Calculated properties

At the HSE level, rhombohedral Ca3SnTe4 [R-3m, no. 166] shows a theoretical smallest direct gap of 1.92 eV.

According to r²SCAN, tetragonal Ba2CuO6W [I4/mmm, no. 139] has a D_calc of 7.61 g/cc, an E_compound − E_competing phases of 9 meV/atom and a cohesive energy of the solid of 5.80 eV atom⁻¹.

According to r2SCAN+rVV10, monoclinic AuBrCl6Cs2 [C2/m, no. 12] has a cell volume per atom of 32.6 Å^3/atom.

According to HSE, MgMn5Te8 [P-3m1] has a theoretical electronic band gap of 0.63 eV.

According to r2SCAN+rVV10, rhombohedral Hf3KTe6 [R-3, no. 148] (NM calculation) has a shear modulus of 13.8 GPa and an E of 34.1 GPa.

According to r²SCAN, CsHfTaO5 [C2/m] has a cell volume per atom of 16.7 Å^3/atom.

At the r²SCAN level, tetragonal As2MnNiSr [P4/nmm, no. 129] shows a cell volume per atom of 20.1 Å^3/atom.

At the r2SCAN+rVV10 level, monoclinic BaF3O2Ta [P21, no. 4] shows a theoretical smallest direct gap of 4.94 eV.

At the r²SCAN level, LiFe2TiO6 [P1] shows a D_calc of 4.44 g/cc and a cohesive energy of the solid of 5.42 eV atom⁻¹.

According to G₀W₀@r2SCAN, monoclinic Br7F3Nb2 [C2, no. 5] (start: r²SCAN) has a smallest direct quasiparticle gap from G0W0 on top of r2SCAN of 3.71 eV and a lowest direct bandgap relative to the fundamental bandgap (one-shot GW from r2SCAN) of 0.00 eV.

According to r2SCAN+rVV10, rhombohedral ordered Sn0.5Ge0.5Te [R3m, no. 160] has a D_calc of 6.27 g/cc and a cohesive energy of the solid of 3.28 eV atom⁻¹.

According to GGA-PBE, monoclinic Cl6Cs3La [P21/c, no. 14] has a theoretical electronic band gap of 4.64 eV.